Computed values

Within DFT-r2SCAN, In₄IrPtSr₂ (Amm2) is found to have a wavelength (dip in reflectance) of 540 nm and a reflectance (dip in reflectance) of 45 %.